First-principles data

r2SCAN meta-GGA run on Ba₃MgLa₃Se₈ (space group R3̄m), neutral Ba-site vacancy (V_{Ba}), pure-element reservoirs, 30-atom supercell finished: formation energy E_f = 2.61 eV
r²SCAN+rVV10 run on Cu10In5B5Se18Br2 (space group P1), close pair finished: E(pair) − E(isolated defects) = -0.649 eV
MS-B86bl run on Ba₃MgAg₂ (space group P4/mmm) finished: density of states within about 0.2 eV of the Fermi energy = 1.030 states/eV per atom
WC run on tetragonal barium tungsten oxide, Zr-for-Ba substitution (Zr_{Ba}), 1 of 4 replaced (remark: doubtful: it includes the strain energy of another functional's geometry) finished: substitution energy E_sub = 3.41 eV
DFT-LDA run on CsICl₆ (112̄0) (space group R3̄m), film thickness 20.0 Å finished: E_vac − E_VBM = 7.25 eV
DFT (PBEsol) run on FeRh₂Co (100) (space group I4̄m2), film thickness 7.3 Å finished: net magnetic moment μ = 1.29 Bohr magnetons per atom
HSE06 hybrid DFT run on Ba₂Sr₈Mg (110) (space group C2/m), film thickness 12.1 Å (remark: doubtful: it includes the strain energy of another functional's geometry) finished: specific surface energy = 0.35 J m⁻²
HISS run on Y₃NbRu₄ (110) (space group P4/mmm), film thickness 11.6 Å (remark: doubtful: it includes the strain energy of another functional's geometry) finished: specific surface energy = 1.93 J m⁻²
DFT (PBEsol) run on SrCoN₂ (space group Cmce) finished: volume per atom = 13.5 Å³/atom
r²SCAN+D3(BJ)-ATM+SOC run on Zr2N2O (space group I4/mmm), (101) surface, 11.3 Å film finished: conduction band minimum below the vacuum level = 2.63 eV
HSE06 hybrid DFT run on CdZn₇Se₂Te₆ (space group Pmm2), neutral Zn-site vacancy (V_{Zn}) (site 2 of 5), pure-element reservoirs, 32-atom supercell (remark: doubtful: it includes the strain energy of another functional's geometry) finished: formation energy E_f = 3.17 eV
SevenNet-0 (machine-learned potential) run on rock-salt TiN (space group Fm-3m), Gd substituting for Ti, 1 in 16 finished: substitution energy E_sub = 1.87 eV